ωB97M-V/C-PCM//B3LYP-D4 predicts that the aqueous cleavage of the Si-N bond of Si(NHSiH3)2(OH)-NHSiH3 (a cluster model of silicon nitride) by HO2⁻ (keeping its O-O bond) (3 further explicit waters, etchant at 1 mol/L, associative path) (remark: this method missed its lab check; in ωB97M-V/SMD it lies below a neighboring minimum, so is no barrier from that side) has a ΔG(separated reactants → Si-N cleavage TS3) at 25 °C of 30.8 kJ mol⁻¹. r2SCAN-D4/SMD//B3LYP-D4 predicts that Ge–Si bond cleavage in GeH₂F-SiH₃ (a cluster model of SiGe) by HF₂⁻ in aqueous solution (plus 3 explicit H2O, etchant conc. 1 M, proceeding associatively) (remark: this method missed its lab check; in ωB97M-V/SMD it lies below a neighboring minimum, so is no barrier from that side) has a ΔG‡(TS3) relative to separated reactants (Ge–F formation + 2 H transfers, 25 °C) of 140.3 kJ mol⁻¹. PBE0-D3(BJ)/SMD//B3LYP-D4 gives the aqueous cleavage of the Ga-O bond of Ga(OH)2(H2O)-OSn(OH)3 (a cluster model of an oxide of In, Ga, Zn or Sn, such as IGZO or ITO) by oxalic acid (pathway with the entering group first bound to the metal, at 1 M etchant with 3 more explicit waters) (remark: this method missed its lab check; includes the metal's uptake of water; the metal may hold too few waters; forms with a further bridge, which can be much lower, were left out) a ΔG(separated reactants → Ga-O cleavage TS3) at 25 °C of -67.6 kJ mol⁻¹. LC-ωPBE-D3(BJ)/SMD//B3LYP-D4 predicts that Si–O bond cleavage in Si(OSiH₃)F₂-OSiH₃ (a cluster model of SiO₂) by HF in aqueous solution (plus 2 explicit H2O, etchant conc. 1 M, proceeding associatively) (remark: this method missed its lab check) has a ΔG(separated reactants → Si-O cleavage TS3) at 25 °C of 46.4 kJ mol⁻¹ and a ΔG(separated reactants → product complex) at 25 °C of 32.8 kJ mol⁻¹. LC-ωPBE-D3(BJ)/SMD//B3LYP-D4 predicts that the Ge-Ge bond scission of the Ge model cluster Ge(OH)₃-GeH₃ by H₃O⁺-mediated acid hydrolysis in water (plus 3 explicit H2O, etchant conc. 1 M, proceeding associatively) (remark: this method missed its lab check; in ωB97M-V/SMD it lies below a neighboring minimum, so is no barrier from that side; probably too high, as the hydronium must stay beside the bond) has a ΔG‡ of TS3 (step with 2 H transfers) with respect to the separated reactants at 25 °C of 197.5 kJ mol⁻¹. r2SCAN-D4/SMD//B3LYP-D4 gives the Si-C hydrolysis step in acidic wet etching of low-k OSG (modeled by the Si(OH)₃-CH₃ cluster) with aqueous H₃O⁺ (4 additional explicit water molecules, 1 M etchant, dissociative pathway) (remark: this method missed its lab check; no saddle was found, so a constrained structure stands in for it; probably too high, as the hydronium must stay beside the bond) a ΔG‡(TS3) relative to separated reactants (Si–O formation + 2 H transfers, 25 °C) of 132.2 kJ mol⁻¹. ωB97M-V/SMD//B3LYP-D4 predicts that the H₃PO₄-aided aqueous reaction of water with the SiBN model cluster Si(NH₂)₃-NHBH₂ that breaks the Si–N bond (plus 3 explicit H2O, etchant conc. 1 M, proceeding associatively) (remark: this method missed its lab check; in ωB97M-V/SMD it lies below a neighboring minimum, so is no barrier from that side) has a ΔG‡ for H transfer via TS3 measured from the separated reactants at 25 °C of -53.5 kJ mol⁻¹. ωB97M-V/C-PCM//B3LYP-D4 predicts that the scission of the Si-N bond of Si(NH₂)₂(OH)-N(SiH₃)₂ (a Si3N4 model cluster) by H₂F₃⁻ in aqueous solution (plus 3 explicit H2O, etchant conc. 1 M, proceeding associatively) (remark: this method missed its lab check; the vibrations don't confirm a saddle) has a G_rel of the 3rd TS (Si-F bond-forming step, T = 25 °C, zero at separated reactants) of -6.6 kJ mol⁻¹. LC-ωPBE-D3(BJ)/SMD//B3LYP-D4 predicts that H₃PO₄-mediated Si–O bond scission in aqueous Si(OH)₃-OHf(OH)₃ (a molecular model of hafnium silicate) (plus 3 explicit H2O, etchant conc. 1 M, proceeding associatively) (remark: this method missed its lab check; in ωB97M-V/SMD it lies below a neighboring minimum, so is no barrier from that side; includes the metal's uptake of water; the metal may hold too few waters; forms with a further bridge, which can be much lower, were left out) has a ΔG‡ for H transfer via TS3 measured from the separated reactants at 25 °C of -13.7 kJ mol⁻¹. PBE0-D3(BJ)/SMD//B3LYP-D4 predicts that W–O bond cleavage in WO₂(OH)-OWO₂OH (a cluster model of WO₃) by H₃PO₄ in aqueous solution (etchant at 1 mol/L, no additional explicit waters, path with prior binding of the new group to the metal) (remark: this method missed its lab check; in ωB97M-V/SMD it lies below a neighboring minimum, so is no barrier from that side; includes the metal's uptake of water; the metal may hold too few waters; forms with a further bridge, which can be much lower, were left out) has a ΔG(separated reactants → W-O cleavage TS3) at 25 °C of 3.4 kJ mol⁻¹. ωB97M-V/C-PCM//B3LYP-D4 gives the aqueous oxidation of the Si-B bond of SiH2(OH)-BH3⁻ (a cluster model of boron-doped silicon) by H2SO5 (3 further explicit waters, etchant at 1 mol/L, its parts already together, multistep oxidation) (remark: this method missed its lab check; in ωB97M-V/SMD it lies below a neighboring minimum, so is no barrier from that side) a ΔG‡ for H transfer via TS3 measured from the separated reactants at 25 °C of -17.5 kJ mol⁻¹. ωB97M-V/SMD//B3LYP-D4 gives the aqueous cleavage of the Si-Sb bond of SiH2(OH)-SbH2 (a cluster model of antimony-doped silicon) by HF2⁻ with NH4⁺ (3 extra explicit H2O, [preassociated etchant] = 1 M, associative mechanism) (remark: this method missed its lab check; in ωB97M-V/SMD it lies below a neighboring minimum, so is no barrier from that side) a ΔG‡ for H transfer via TS3 measured from the separated reactants at 25 °C of 21.0 kJ mol⁻¹.